Compound  System  Functional  Remark  Δ‡G at 25 °C (greatest increase from the reactants or any preceding local minimum) [kJ/mol]  log10 of the reaction rate per bond in 1/s from the Eyring equation at 25 °C with the preassociated etchant complex at 1 M
oxidation in aqueous solution of the Si-Si bond in Si(OH)2-Si on an edge of a ten-silicon-atom cage capped with H, mimicking a (100) face, by H2O2 together with F⁻ ions  1 mol dm⁻³ preassociated etchant, 3 further water molecules treated explicitly, oxidation in more than one elementary step  PBE0-D3(BJ)/SMD//B3LYP-D4  this method missed its lab check  63.2  1.7